First-principles data

B$_{2}$KO$_{6}$SrY (No. 160) by HSE → formation energy from the elements -2.9 eV atom⁻¹
Co$_{7}$Cs$_{16}$Li$_{16}$O$_{32}$P (No. 1) by r²SCAN+U (remark: the magnetic order is undecided) → magnetic moment per atom 0.1 μB per atom
Ba$_{6}$F$_{6}$O$_{6}$W (No. 148) by HSE → calculated band gap 4.8 eV
hexagonal Mg2BN2Cl (P-6m2, hexagonal) by r²SCAN+rVV10 → formation energy from the elements -1.4 eV atom⁻¹
PbHg10Ge4Te20 (I-4) by r²SCAN+rVV10 → formation energy from the elements -0.1 eV atom⁻¹
Cd$_{4}$S$_{7}$SeZn$_{4}$ (No. 1) by r²SCAN+rVV10 → ρ 4.71 g/cm^3, formation energy with respect to competing phases 11 meV/atom, cohesive energy 3.12 eV atom⁻¹
Ir$_{2}$O$_{9}$Sr$_{3}$ (No. 148) by r²SCAN → modulus of rigidity 19.8 GPa, Young modulus 54.8 GPa
ordered ScSe$_{0.2}$S$_{0.8}$ (No. 166) by r²SCAN+rVV10 → atomic volume 18 A^3/atom
Mg$_{3}$SSe$_{2}$ (No. 164) by DD-r²SCANH with spin-orbit coupling → E$_{g}$^dir − E$_{g}$ (DD-r2SCANH) 0.98 eV
Hf$_{4}$N$_{4}$PoTe (No. 13) by HSEsol → formation energy from the elements -1.6 eV atom⁻¹
Y2NF3 (I-42d) by r²SCAN0 → magnetic moment per atom 0.0 μB per atom
stannite Ag$_{2}$SnTe$_{4}$Zn by r²SCAN+rVV10 → magnetic moment per atom 0.0 μB per atom
HSeTh$_{2}$ (No. 129) by r²SCAN → modulus of rigidity 35 GPa, Young modulus 92 GPa
SrNb2O4 (Pnma) by HSE → calculated band gap 0.0 eV
Bi$_{2}$Ni$_{3}$Sn (No. 194) by r²SCAN → calculated band gap 0.0 eV
Ge$_{2}$Pa (No. 70) by r²SCAN → ρ 9.97 g/cm^3, formation energy with respect to competing phases 235 meV/atom, cohesive energy 4.96 eV atom⁻¹, N(E$_{F}$) 1.12 per eV per atom